DFT results

Within RPBE + transition-state theory with r²SCAN vibrations, Al3Ni2 in P-3m1 (0.2 at% Al above stoichiometry) (remark: the same calculation in r2SCAN missed its lab check on diffusion in compounds; leaves out a mechanism that could be faster; a lower path may exist) is found to have an Arrhenius activation energy of the basal-plane mass-transport diffusion coefficient of Ni (not the tracer coefficient) at 300 °C of 2.25 eV, a common logarithm of the basal-plane net-transport diffusivity (not the tracer value) of nickel in cm²/s at 100 °C of -34.8, a common logarithm of the basal-plane net-transport diffusivity (not the tracer value) of nickel in cm²/s at 300 °C of -24.3 and a common logarithm of the basal-plane net-transport diffusivity (not the tracer value) of nickel in cm²/s at 400 °C of -21.3. Ni2Si in Pnma (at stoichiometry) was studied in PBEsol + transition-state theory with r²SCAN vibrations (remark: the same calculation in r2SCAN missed its lab check on diffusion in compounds; a lower path may exist), where its Arrhenius activation energy of the b-axis net-transport diffusion coefficient (not the tracer one) of Ni at 300 °C equals 1.93 eV, its log₁₀(Db / cm² s⁻¹) for net Ni transport at 100 °C (non-tracer) equals -28.3, its log₁₀(Db / cm² s⁻¹) for net Ni transport at 300 °C (non-tracer) equals -19.2 and its log₁₀(Db / cm² s⁻¹) for net Ni transport at 400 °C (non-tracer) equals -16.7. Within PBEsol + transition-state theory with r²SCAN vibrations, Al3Ni in Pnma (stoichiometric crystal) (remark: the same calculation in r2SCAN missed its lab check on diffusion in compounds; leaves out a mechanism that could be faster; a lower path may exist) is found to have an Arrhenius activation energy of the b-axis net-transport diffusion coefficient (not the tracer one) of Ni at 300 °C of 1.94 eV, a log₁₀(Db / cm² s⁻¹) for net Ni transport at 100 °C (non-tracer) of -27.6, a log₁₀(Db / cm² s⁻¹) for net Ni transport at 300 °C (non-tracer) of -18.5 and a log₁₀(Db / cm² s⁻¹) for net Ni transport at 400 °C (non-tracer) of -15.9. Within RPBE + transition-state theory with r²SCAN vibrations, NiSi in Pnma (at stoichiometry) (remark: the same calculation in r2SCAN missed its lab check on diffusion in compounds; a lower path may exist) is found to have an Arrhenius activation energy of the b-axis net-transport diffusion coefficient (not the tracer one) of Ni at 300 °C of 3.01 eV, a log₁₀(Db / cm² s⁻¹) for net Ni transport at 100 °C (non-tracer) of -40.2, a log₁₀(Db / cm² s⁻¹) for net Ni transport at 300 °C (non-tracer) of -26.1 and a log₁₀(Db / cm² s⁻¹) for net Ni transport at 400 °C (non-tracer) of -22.1. Ni5Al3 in Cmmm (0.2 at.% excess Al, with the a axis shorter than b) was studied in r²SCAN + transition-state theory with r²SCAN vibrations (remark: this method missed its lab check on diffusion in compounds; a lower path may exist), where its local Arrhenius slope at 300 °C, as an activation energy, of the net-transport (not tracer) diffusivity of Ni in the a direction equals 2.34 eV, its log₁₀(Da / cm² s⁻¹) for net Ni transport at 100 °C (non-tracer) equals -34.1, its log₁₀(Da / cm² s⁻¹) for net Ni transport at 300 °C (non-tracer) equals -23.0, its log₁₀(Da / cm² s⁻¹) for net Ni transport at 400 °C (non-tracer) equals -20.0, its pre-exponential term D0 of Ni diffusion along [100] (net transport, not tracer) equals 0.004 cm²/s and its ΔV* for Ni diffusion ∥ a (net transport, not tracer) equals 0.76 atomic volumes.